Computed values

Within HISS, F on O's site in amorphous In-Ga-Zn oxide (In:Ga:Zn = 1:3:6) (at an O site originally bonded to Ga at 1.82 Å, Ga at 1.90 Å, Zn at 2.02 Å) (remark: a learned potential made the glass; not checked against measurements; one site in one model) is found to have a Fermi level, counted upwards from the conduction band minimum, at which the ion takes two electrons and parts into a neutral O vacancy and a distant ion (charge +1) of -0.38 eV.

one F atom replacing one O atom in amorphous In-Ga-Zn oxide (In:Ga:Zn atomic ratio 1:1:4) (at an O site originally bonded to Zn at 1.91 Å, Zn at 1.95 Å, Zn at 1.96 Å, In at 2.18 Å) was studied in DD-PBE0 (remark: a learned potential made the glass; not checked against measurements; one site in one model), where its Fermi level, counted upwards from the conduction band minimum, at which the ion takes two electrons and parts into a neutral O vacancy and a distant ion (charge +1) equals 0.32 eV.